First-principles data

Task: estimate the r²SCAN result for H-doped InGaZnO4 (R3m, 6.25% of O sites substituted, 3.1×10²¹ cm⁻³) (crystal with Ga and Zn in separate layers, periodic array of neutral dopants, site beside 1 Ga and 3 Zn, at the undoped r2SCAN lattice, no spin-orbit coupling) (remark: not checked against measurements; the Fermi level is uncertain).
Answer: Fermi level above the conduction band edge 1.414 eV

Q: What does r²SCAN give for polar orthorhombic (Pca21) ZrO2 with Y on 12.5% of the cation sites and W on 6.25% of the cation sites (stress-free, one quasi-random Zr26Y4W2O64 cell, single domain, axis 1 the long one and 3 along the polarization as counted from fluorite) (remark: not checked against measurements)?
A: The elastic constant C44 is 78 GPa, the elastic constant C55 is 66 GPa and the elastic constant C66 is 100 GPa.

Task: estimate the GGA-PBEsol result for rutile-phase TiO2 containing 4 Sc in place of Ti and 2 vacant O sites per 8 formula units (most favorable arrangement found, P1 symmetry, no external stress) (remark: not checked against measurements; the rutile cell is probably only metastable).
Answer: lowest zone-center optical phonon (22-atom cell, no LO-TO splitting) 84 cm-1 and highest zone-center optical phonon (22-atom cell, no LO-TO splitting) 835 cm-1

Task: estimate the r2SCAN+rVV10 result for the MoCl5 adsorption complex on clean Mo(110) (molecular adsorption, coverage 0.89 nm⁻²) (remark: at best metastable, as a reacted form is lower in r2SCAN+rVV10).
Answer: net Bader charge on the adsorbate -1.80 e, work function change on adsorption 0.80 eV and magnitude of the adsorbate's Hirshfeld spin moment 0.75 μB